- hexagonal lanthanum sesquioxide (P-3m1, trigonal), Co_La, charge -2, spin 1, about C1 symmetry, nucleus: Co with 3 O at 1.91 to 2.29 Å and 2 La at 3.08 to 3.10 Å, part of the defect and with the most spin: r2SCAN on HSE06 geometries (remark: not checked against measurements) ⁵⁹Co nuclear quadrupole coupling constant 106 MHz
- ZnO (zinc monoxide), (Si_Zn–Ag_Zn) defect complex, charge +2, C1 symmetry, local vibrational mode: the 2nd highest of 4: DFT-r2SCAN (remark: its lab check passed, but had no case like this) ν_harm 821 1/cm, harmonic vibrational frequency with silicon-30 substituted for the defect's silicon-28 atom 809 1/cm, harmonic frequency ω with an O atom 1.67 Å away from the defect's Si labeled as ¹⁸O instead of ¹⁶O 807 1/cm
- wurtzite AlN (P63mc), B on Al's site next to Sc on Al's site, charge +1, spin 1/2, about Cs symmetry, nucleus: Al with 4 N at 1.86 to 1.89 Å, 1.89 Å from the atom with the most spin, mean of 2 alike: DFT-HSE06 ²⁷Al C_Q -4.34 MHz, asymmetry of the EFG tensor 0.85, Voronoi atomic spin population ρ 0.000 electrons, s contribution to the site's PAW-sphere spin magnetisation -0.003 electrons, atomic p spin population ρ_p (PAW sphere) -0.005 electrons, integrated d spin density inside the atomic PAW sphere 0.005 electrons
- an extra Au atom in amorphous InGaZnO4, charge +1, mean over cells: DFT-r2SCAN (remark: not checked against measurements; a learned potential made the glass) migration barrier over 10 Å from the lowest-energy site 2.52 eV
- amorphous InGaZnO_x (In/Ga/Zn molar ratio 3/1/1), O atom (bonded to 2 In, 1 Ga and 1 Zn; 3.60 Å from the defect) at an O vacancy (charge +2; the missing O was bonded to 1 In and 2 Ga; nearest metals Ga at 2.1 Å, Ga at 2.2 Å, In at 2.8 Å, In at 3.4 Å and In at 3.5 Å): DFT-r2SCAN (remark: not checked against measurements; a learned potential made the glass; without the cell's charged background, about 0.2 eV higher per unit of positive charge; with the core hole its sign may differ) O 1s binding energy shift in the initial-state approximation, relative to the O mean in the pristine film -0.15 eV, O 1s BE shift (initial state only, same atom, defective minus pristine) 0.18 eV
- Ti5Si3 (pentatitanium trisilicide) (P6_3/mcm, hexagonal), Cr_i diffusion: PBEsol on r2SCAN geometries μ(Cr) in the lowest-energy state 0.96 μ_B
- outward diffusion of H at the Al/Ru-terminated RuAl(110) surface, 1.3 H atoms/nm², from its most stable site up to 2.15 Å deep to that on the surface: r2SCAN+rVV10 on rescaled rev-vdW-DF2 geometries (remark: not checked against measurements; the slab may have a lower magnetic state) effective barrier for the overall process, ZPE not included 0.00 eV
- interstitial oxygen close to the interface of m-HfO2(001) with amorphous SiO2, 5.5 Å into the amorphous SiO2 from interface 1, bonded to 1 O at charge +2, bonded to 2 Si at charge -2, Fermi level at the VBM of monoclinic HfO2, against O2 molecules: DFT-r2SCAN (remark: one site in one model; its depth differs with its charge; not checked against measurements) E_f (q = +1) 0.19 eV
- RhAl (rhodium aluminide) (Pm-3m, cubic), F randomly substituted for Rh, 6.1 per 100 lattice sites, or 12% of the Rh sites: r2SCAN on PBEsol geometries (remark: many defects may have changed form on relaxing) approximate Rh share of the projected DOS at the Fermi level 90 %, approximate Al share of the projected DOS at the Fermi level 8 %, approximate F share of the projected DOS at the Fermi level 2 %
- Si (elemental silicon), (Cu_i–Sn_Si) defect complex, charge 0, spin 1/2, about C2v symmetry, nucleus: Si with 4 Si at 2.34 to 2.36 Å, 4.77 Å from the atom with the most spin, mean of 2 alike: DD-PBE0 on HSE06 geometries (remark: probably depends on the cell's size) Voronoi atomic spin population ρ 0.021 electrons
- short-circuited TiN(111)/ZrO2(001)/TiN(111) capacitor with a polar Pca2_1 film and Ti-terminated electrodes, 8 cation planes thick, rock-salt TiN strained to fit the film, abrupt single-domain model, polarization counted from cubic fluorite, with 1/2 O added and 1/2 H added for each outermost cation at its top interface, polarized away from the top interface, at the interface that the polarization points toward: r2SCAN+rVV10 (remark: not checked against measurements; the film reconstructed here) areal density of O(film)–Ti(electrode) contacts 22.5 per nm², d_min(O_film–Ti_electrode) 2.01 angstrom, mean contact distance between the film's oxygen and the electrode's titanium atoms 2.16 angstrom, areal density of Zr(film)–Ti(electrode) contacts 23.8 per nm², d_min(Zr_film–Ti_electrode) 2.74 angstrom, mean contact distance between the film's zirconium and the electrode's titanium atoms 3.24 angstrom
- a Si dangling bond (backed by two Si and one O) near the interface of HfO2 on Si(001), 0.6 Å into the Si from interface 2, the lower (001) face of Si against HfO2, total charge 0, reaction: Si• + H2O → Si-OH + H: DFT-r2SCAN (remark: one path at one site in one model; the released atom ends up bonded, not free; the start was held apart, and is no minimum; the path dips below its start; not checked against measurements) ΔE_IS vs. DB⁰ + H2O(g) -0.31 eV